First-principles data

crystal  space group  case  theory  remark  result  experiment
Sr₂InSbO₆  P4/mmm, no. 123  -  r2SCAN  -  bulk modulus B 148 GPa  -
GeBi₄Te₇  P-3m1, no. 164  pressure: 1 GPa  rev-vdW-DF2  -  electron band mass 0.11 mₑ  GeBi4Te7 (P-3m1): electron mass 0.27 m_e (298 K, conductivity mass, strongly degenerate n-type, plasma-edge reflectivity)
NaLiAg₂In₄S₈  C2, no. 5  -  r2SCAN  -  cell volume per atom 25 Å³/atom  -
BaCu₂PBr  I4mm, no. 107  -  PET-OMAD-S (machine-learned potential)  without LO-TO splitting  highest Γ-point phonon frequency 386 1/cm  -
MgSe  P63mc  -  PBE  -  hole effective mass (harmonic mean over directions) 0.563 mₑ  -
VPtTe4  P2/m  at 2 GPa  PBEsol  -  magnetic moment per atom 0.3 μB per atom  -
BaSrZr₂O₆  Amm2, no. 38  -  rigid-ion Morse (force field)  doubtful  cell volume per atom 15 Å³/atom  -
MgZnO2  P3m1  +0.8% biaxial strain in the (0001) plane  rigid-ion Morse (force field)  without LO-TO splitting  highest Γ-point phonon frequency 631 1/cm  -
CsCl-type ZrRu  -  -  PBEsol  -  density of states N(E) averaged over approximately EF ± 0.2 eV 0.307 states/eV per atom; average Fermi velocity 6.942 10⁵ m/s; arithmetic mean of the Voigt and Reuss shear moduli 85.32 GPa; Hill Young's modulus EH 224.1 GPa; C11 357.6 GPa; C12 120.7 GPa  -
Ag₂MnSi  Fm-3m, no. 225  -  PBEsol  doubtful: the cell is unstable against strain in DFT  C11 105.8 GPa; C12 121.3 GPa; C44 57.66 GPa  -
Ti₂TaW₃Al₁₀  P4mm, no. 99  -  PET-MAD-S 1.6 (machine-learned potential)  -  cell volume per atom 15 Å³/atom  -
Ga3Al4P4As3  R3m  -  MACE-MPA-0 (machine-learned potential)  -  bulk modulus B 85 GPa  -